Simulation summary

## YThPt6 (space group P4/mmm)
r2SCAN results
average QTAIM atomic volume of Y: 12.4 Å³
average QTAIM atomic volume of Th: 17.2 Å³
average QTAIM atomic volume of Pt: 19.0 Å³

## K5TlBr6 (space group C2/m)
r²SCAN+rVV10 results
average QTAIM atomic volume of K: 21.9 Å³
average QTAIM atomic volume of Tl: 33.4 Å³
average QTAIM atomic volume of Br: 46.5 Å³

## LuAlCO (space group P63mc)
r2SCAN results
average QTAIM atomic volume of Lu: 11.9 Å³
average QTAIM atomic volume of Al: 4.4 Å³
average QTAIM atomic volume of C: 20.0 Å³
average QTAIM atomic volume of O: 14.5 Å³

## LaY4P5 (space group Immm)
r2SCAN results
average QTAIM atomic volume of La: 20.9 Å³
average QTAIM atomic volume of Y: 15.3 Å³
average QTAIM atomic volume of P: 31.5 Å³

## tin(IV) fluoride (space group Cmmm)
r²SCAN+rVV10 results
average QTAIM atomic volume of Sn: 9.7 Å³
average QTAIM atomic volume of F: 13.3 Å³

## Mn4As6S3 (space group R3m)
r2SCAN results
average QTAIM atomic volume of Mn: 10.5 Å³
average QTAIM atomic volume of As: 23.3 Å³
average QTAIM atomic volume of S: 24.7 Å³

## MgCu2Au (space group Pmmn)
r2SCAN results
average QTAIM atomic volume of Mg: 5.3 Å³
average QTAIM atomic volume of Cu: 14.5 Å³
average QTAIM atomic volume of Au: 23.2 Å³

## Sr3AgIn (space group Cmcm)
r2SCAN results
average QTAIM atomic volume of Sr: 27.7 Å³
average QTAIM atomic volume of Ag: 45.2 Å³
average QTAIM atomic volume of In: 54.1 Å³